Calculated properties

With Meep, on r2SCAN, we obtain for tetragonal Y2BaO2 [I4/mmm] a wire-grid polarizer extinction ratio at 365 nm of 3.7 dB and a TM transmittance of the wire-grid polarizer at 365 nm of 57 %.

Calculations on ScCuIn2 [Cmcm] with Meep, on r2SCAN+rVV10 yield a wire-grid polarizer extinction ratio at 365 nm of 35.3 dB and a TM transmittance of the wire-grid polarizer at 365 nm of 66 %.

Calculations on tetragonal MnSr4As4 [P4_2/nmc] with Meep, on r2SCAN yield a wire-grid polarizer extinction ratio at 365 nm of 16.8 dB and a TM transmittance of the wire-grid polarizer at 365 nm of 70 %.

Calculations on monoclinic Nb4ScC4 [C2/m] with Meep, on r2SCAN yield a wire-grid polarizer extinction ratio at 365 nm of 34.0 dB and a TM transmittance of the wire-grid polarizer at 365 nm of 64 %.

With Meep, on r2SCAN, we obtain for orthorhombic Ni2B [Pnma] a wire-grid polarizer extinction ratio at 365 nm of 28.5 dB and a TM transmittance of the wire-grid polarizer at 365 nm of 66 %.

With Meep, on r2SCAN, we obtain for cubic Ir4Cu3O12 [Im-3] a wire-grid polarizer extinction ratio at 365 nm of 14.3 dB and a TM transmittance of the wire-grid polarizer at 365 nm of 70 %.

With Meep, on r2SCAN with the gap of HSE06, we obtain for ZnInGeAs3 [I-42d] a wire-grid polarizer extinction ratio at 365 nm of 25.1 dB and a TM transmittance of the wire-grid polarizer at 365 nm of 66 %.

With Meep, on r2SCAN, we obtain for monoclinic HfY4N5 [C2/m] a wire-grid polarizer extinction ratio at 365 nm of 12.1 dB and a TM transmittance of the wire-grid polarizer at 365 nm of 75 %.